First-principles data

Task: estimate the HSE06 result for the (Al_Hf–N_O) defect complex in monoclinic HfO₂ (P2₁/c) (charge +3, spin 1/2, on the O site with 3 Hf at a mean 2.08 Å, about C1 symmetry, nucleus: Hf with 7 O at 2.05 to 2.29 Å, 3.21 Å from the atom with the most spin).
Answer: net spin within the atom's Voronoi cell 0.011 electrons, local s-channel spin population (PAW-sphere projection) 0.001 electrons, p contribution to the site's PAW-sphere spin magnetisation 0.002 electrons and Nd↑ − Nd↓ in the atom's PAW sphere 0.007 electrons

Q: What does LAK ΔSCF on r²SCAN geometries give for a Ga atom (neighbours O at 1.84, 1.87 and 1.89 Å; H at 1.60 Å; nearest metal Zn at 2.72 Å; 1.6 Å from the defect) at interstitial H (charge -1; as H on metal; nearest metals Ga at 1.6 Å, Zn at 1.8 Å, Zn at 2.9 Å, Ga at 3.1 Å and Zn at 3.5 Å) in amorphous InGaZnO4 (remark: not checked against measurements; a learned potential made the glass; usually not the lowest form at this charge; includes a lasting rearrangement of the glass; without the cell's charged background, about 0.2 eV higher per unit of positive charge)?
A: The ΔEB(Ga 2p) with respect to the pristine-film Ga average is 0.11 eV.

Q: What does B3LYP-D4/C-PCM with 12 explicit outer waters give for Ga(C₂H₃N)(H₂O)₅³⁺ (aq) (octahedral, singlet, ligand bound by 1 N; ligand, in any protonation state: acetonitrile) (remark: a structure keeps a stray imaginary mode)?
A: The mean gallium–ligand nitrogen bond length is 2.055 Å, the average Ga–Ow bond distance is 2.000 Å, the number of solute–outer water hydrogen bonds with the solute as donor is 10 and the number of H-bonds accepted by the solute from the outer waters is 2.

Task: estimate the scalar-relativistic r²SCAN result for an isolated system of two neutral bismuth atoms (lowest state found, head-on (180° c.m. scattering), c.m. energies) (remark: not checked against measurements; lacks spin-orbit coupling, which matters here).
Answer: minimum interatomic separation R_min in a collision at 1 eV 2.156 Å, minimum interatomic separation R_min in a collision at 3 eV 2.067 Å, minimum interatomic separation R_min in a collision at 10 eV 1.883 Å, minimum interatomic separation R_min in a collision at 30 eV 1.648 Å and minimum interatomic separation R_min in a collision at 100 eV 1.358 Å

Q: What does HSE06 ΔSCF on r²SCAN geometries give for the (Cl_S–Hᵢ) defect complex in molybdenite (MoS₂) (P6₃/mmc) (2H polytype, at the measured lattice, charge 0, atom: Mo with 1 H at 1.62 Å and 5 S at 2.38 to 2.39 Å, 1.6 Å from the defect) (remark: such values missed their lab check, which had only other elements)?
A: The Mo 3d core-level shift relative to the perfect crystal is -0.64 eV.

Task: estimate the scalar-relativistic MP2 result for an isolated system of one neutral scandium atom and one neutral iodine atom (lowest electronic state found, classical scattering, repulsive part of the potential, vs. center-of-mass energy) (remark: not checked against measurements; less sure, as one determinant describes the pair poorly).
Answer: MTCS at 3000 eV 0.744 Å²

Q: What does r²SCAN-D4//ωB97X-D3(BJ) give for the gas-phase ion-pair formation e⁻ + InMe2Ph → InMePh⁺ + CH3⁻ + e⁻ (remark: not checked against measurements)?
A: The 0 K thermochemical threshold energy is 8.40 eV.

Task: estimate the r2SCAN result for H interstitial near the amorphous HfO₂/amorphous Al₂O₃ interface (z = 0.3 Å into a-Al₂O₃ (z = 0 at interface 2), nearest bonded atoms 1 O at q = +1 and 2 Hf at q = -1, εF = ε_VBM of a-HfO₂, μ set by molecular H₂) (remark: one site in one model; its depth differs with its charge; not checked against measurements).
Answer: formation energy (q = +1) -1.91 eV

Task: estimate the r2SCAN result for an O atom (bonded to 1 In, 1 Ga and 1 Zn; 3.36 Å from the defect) at an O vacancy holding two H (charge +2; as one H on metal and a hydroxyl; the missing O was bonded to 1 In and 2 Zn; nearest metals Zn at 1.9 Å, In at 2.2 Å, Zn at 2.4 Å, In at 3.1 Å and Zn at 3.6 Å) in amorphous In-Ga-Zn-O (In:Ga:Zn = 2:1:3) (remark: not checked against measurements; a learned potential made the glass; without the cell's charged background, about 0.2 eV higher per unit of positive charge; with the core hole its sign may differ).
Answer: O 1s binding energy shift without final-state effects, relative to the O average in the defect-free film 0.10 eV and initial-state O 1s core-level binding energy shift relative to the same atom in the defect-free structure 0.33 eV

Q: What does ωB97X-D3(BJ) give for gaseous IrO2⁻ (singlet, anion of: iridium dioxide)?
A: The stockholder (Hirshfeld) charge on Ir is -0.16 e and the Hirshfeld net atomic charge on each oxygen is -0.42 e.

Q: What does HSE06 on r²SCAN+rVV10 geometries give for GaN:Nd (4.17 cat%), layered hexagonal structure with the layers fixed flat (0 GPa, Ga₄₆Nd₂N₄₈ quasirandom supercell, single configuration) (remark: not checked against measurements; 4f levels left out)?
A: The valence-band-edge shift from the wurtzite phase, referenced to the anions is 0.57 eV and the conduction band minimum relative to that of the wurtzite phase, anion-aligned is -0.07 eV.

Task: estimate the HSE06 result for a Coᵢ center in 4H-SiC (4H polytype, charge +1, spin 1, about C3v symmetry, nucleus: Si with 4 C at 1.88 to 1.90 Å, 3.78 Å from the atom with the most spin, mean of 3 alike) (remark: the isotropic part lacks core polarization).
Answer: Si-29 contact hyperfine constant -6.52 MHz and anisotropic ²⁹Si hyperfine constant b (A∥ = a + 2b) -0.68 MHz